Ni by PBE -> bulk modulus 196 GPa [measured: bulk modulus 180 GPa (fcc, approximate value)]
clinopyroxene FeCaSi2O6, +2% (100) biaxial strain by RPBE -> largest spin moment on one atom 3.591 μB
cerussite (PbCO3) (Pnma), +2% biaxial strain in the (001) plane, other dimensions held by MACE-MPA-0 (machine-learned potential) -> energy relative to the unstrained cell 3.892 meV/atom, mean in-plane stress, positive in tension 1.930 GPa
B2 RuHf (Pm-3m, no. 221), -1% (110) biaxial strain by PBEsol -> calculated band gap 0.0 eV
CaSrZr2O6 (P4/mmm) by PBEsol -> volume 14 Å³/atom
Cd2AlNbS6 (R3), +0.75% biaxial strain in the (11-20) plane by PBE -> strain normal to the (11-20) plane -0.539 %
Ni4AgCuIn2 (Pm) by PET-OMat-S (machine-learned potential) -> bulk modulus 131 GPa
SnAl4O8 (C2/m, no. 12), +0.75% (001) biaxial strain by rigid-ion Morse (force field) -> energy relative to the unstrained cell 1.373 meV/atom, mean in-plane stress, positive in tension 2.857 GPa
NiPt2CoSi4 (Pm, no. 6), -3% (010) biaxial strain by PBEsol -> energy relative to the unstrained cell 16.43 meV/atom, mean in-plane stress, positive in tension -7.042 GPa
Ni2GeSi (P2_1/m, no. 11), -2% (001) biaxial strain by PBEsol -> density of states within about 0.4 eV of the Fermi level 0.306 states/eV per atom, energy relative to the unstrained cell 9.785 meV/atom, mean in-plane stress, positive in tension -5.892 GPa
WSrBa2O6 (R-3, no. 148) by PBEsol -> density 6.833 g/cm³, mean distance to the nearest neighbour 2.127 Å, lattice constant a 6.108 Å, lattice constant c 14.49 Å, mean distance from the W site to its 6 nearest neighbours 1.935 Å
PdNiGe (P3m1), -1.6% biaxial strain in the (0001) plane by PBEsol (remark: doubtful: it relaxed to a cell whose proportions differ from the given one's by over 8%) -> volume 13 Å³/atom
LaN3O6 (R3m, no. 160), -2.4% (0001) biaxial strain by PBEsol (remark: doubtful) -> electron effective mass 3.88 m_e
ZnPTe3 (R-3, no. 148) by rev-vdW-DF2 -> formation energy 0.0 eV/atom
Ti3VO8 (P-4m2), +0.8% uniaxial strain along [001] by PBE -> magnetic moment 0.1 μB/atom
Al3P2As (Cc, no. 9) by LDA (remark: doubtful: it includes the strain energy of another functional's geometry) -> energy relative to the Imm2 order -0.390 meV/atom
2H-AlP, -1.2% (11-20) biaxial strain by GFN1-xTB (tight binding) -> lowest optical phonon at the zone centre (negative if imaginary) 90.71 cm⁻¹
Pt2TiSe6 (P-3m1, no. 164), -2.4% (0001) biaxial strain by GFN1-xTB (tight binding) -> density of states within about 0.2 eV of the Fermi level 0.931 states/eV per atom, energy relative to the unstrained cell 6.455 meV/atom, mean in-plane stress, positive in tension -2.159 GPa
Sn2GeMgO4, 2D slab, uniaxial Δa/a_0 = +1.6% at fixed transverse dimensions, with a the shortest lattice vector by PBEsol -> mean distance to the nearest neighbour 2.026 Å, height between the outermost atoms 2.323 Å, shortest distance from Ge to its first shell of neighbours 2.001 Å, longest distance from Ge to its first shell of neighbours 2.172 Å
BSb, 2D slab by RPBE -> ionization potential 4.4 eV
VGaRb4F12 (P-3m1, no. 164) by r2SCAN+D3(BJ) (remark: doubtful) -> static dielectric constant 6
InScO3 (R3c, no. 161) by r2SCAN+D3(BJ)-ATM -> formation energy -2.8 eV/atom
AlGaSb2 (Pmc2_1, no. 26) by PET-OMAD-S (machine-learned potential) -> volume 29 Å³/atom
Ti4CrAlN2 (P-6m2) by WC -> magnetic moment 0.3 μB/atom
MoVN2 (P-3m1, no. 164), +2.4% (0001) biaxial strain by MACE-MPA-0 (machine-learned potential) -> volume 10 Å³/atom
Sn2Ge2SSe3 (Pm), at 1 GPa by PBEsol0 -> calculated band gap 1.5 eV
WN (P63/mmc) by PBEsol -> density of states within about 0.2 eV of the Fermi level 0.320 states/eV per atom
Pd3TaTi2Ge3 (Amm2, no. 38) by PBE -> volume 16 Å³/atom
ZrMg7 (Fm-3m, no. 225) by EAM (force field) (remark: without LO-TO splitting) -> highest zone-center phonon 300 cm-1
SnZn2Br6, 2D slab by PBE+D3(BJ) -> ionization potential 6.5 eV
NbTaLi2O6 (R-3, no. 148) by SevenNet-0 (machine-learned potential) -> shear modulus (Hill average) 81.19 GPa, Young's modulus (Hill average) 200.5 GPa, elastic constant C11 227.0 GPa, elastic constant C12 47.59 GPa, elastic constant C13 89.35 GPa, elastic constant C33 235.0 GPa
Al2RhRu (Pm, no. 6) by PBE -> formation energy -0.9 eV/atom